gas-phase dissociative ionization e⁻ + SiHMe2 → SiMe2 + H⁺ + 2 e⁻; ωB97M-V//ωB97X-D3(BJ) (remark: not checked against measurements); thermochemical threshold energy at 0 K 16.13 eV
gas-phase dissociative ionization e⁻ + SiH3(CH2SiMe3) → SiH2(CH2SiMe3) + H⁺ + 2 e⁻; r2SCAN-D4//ωB97X-D3(BJ) (remark: not checked against measurements); thermochemical threshold energy at 0 K 17.30 eV
the gas-phase dissociative electron attachment e⁻ + SiHBrI → SiHBr + I⁻; CCSD(T)//ωB97X-D3(BJ) (remark: not checked against measurements); thermochemical threshold energy at 0 K -1.14 eV
dissociative electron attachment to gas-phase CH2FCN giving CH2FC⁻ (a weakly bound complex of fragments) + N, parent molecule: fluoroacetonitrile; ωB97M-V//ωB97X-D3(BJ) (remark: not checked against measurements); thermochemical threshold energy at 0 K 4.42 eV
dissociative electron ionisation of an isolated ZrH2F molecule giving neutral ZrHF, H⁺ and 2 outgoing electrons; PBE0-D3(BJ)//ωB97X-D3(BJ) (remark: not checked against measurements); thermochemical threshold energy at 0 K 16.65 eV
polar dissociation of an isolated TiFCl2 molecule to TiFCl⁺ and Cl⁻ by electron impact; B2GP-PLYP-D3(BJ)//ωB97X-D3(BJ) (remark: not checked against measurements); thermochemical threshold energy at 0 K 9.13 eV
e + YI2(OH) → I + YI(OH)+ + 2e (dissociative ionization, gas phase); B2GP-PLYP-D3(BJ)//ωB97X-D3(BJ) (remark: not checked against measurements); thermochemical threshold energy at 0 K 10.00 eV
gas-phase dissociative electron attachment e⁻ + 4-MeC6H4NH2 → C6H6N⁻ (SMILES Nc1cc[c]cc1) + CH3, parent molecule: 4-methylaniline; CCSD(T)//ωB97X-D3(BJ) (remark: not checked against measurements); thermochemical threshold energy at 0 K 3.36 eV
dissociative electron attachment to gas-phase TeOF yielding F⁻ and TeO; PBE0-D3(BJ)//ωB97X-D3(BJ) (remark: not checked against measurements); thermochemical threshold energy at 0 K 0.38 eV
gas-phase dissociative ionization e⁻ + LuMe2 → LuMe + CH3⁺ + 2 e⁻; ωB97M-V//ωB97X-D3(BJ) (remark: not checked against measurements); thermochemical threshold energy at 0 K 11.78 eV
gas-phase dissociative ionization e⁻ + CrO2HEt → CrO2H + C2H5⁺ + 2 e⁻; B2GP-PLYP-D3(BJ)//ωB97X-D3(BJ) (remark: not checked against measurements; the double hybrid and the other functionals disagree; spin-contaminated); thermochemical threshold energy at 0 K 12.96 eV
the gas-phase dissociative electron attachment e⁻ + SH(OMe) → S(OMe) + H⁻; ωB97M-V//ωB97X-D3(BJ) (remark: not checked against measurements); thermochemical threshold energy at 0 K 2.49 eV
e + IrBr4 → Br + IrBr3+ + 2e (dissociative ionization, gas phase); PBE0-D3(BJ)//ωB97X-D3(BJ) (remark: not checked against measurements; a ground state's spin is unsure); thermochemical threshold energy at 0 K 10.93 eV
the gas-phase ion-pair formation e⁻ + GeH3(NCO) → GeH3⁺ + NCO⁻ + e⁻; r2SCAN-D4//ωB97X-D3(BJ) (remark: not checked against measurements); thermochemical threshold energy at 0 K 8.79 eV
the gas-phase dissociative ionization e⁻ + SeMeBr → SeBr + CH3⁺ + 2 e⁻; ωB97M-V//ωB97X-D3(BJ) (remark: not checked against measurements); thermochemical threshold energy at 0 K 12.28 eV
the gas-phase ion-pair formation e⁻ + HfH3Cl → HfH2Cl⁺ + H⁻ + e⁻; CCSD(T)//ωB97X-D3(BJ) (remark: not checked against measurements); thermochemical threshold energy at 0 K 10.04 eV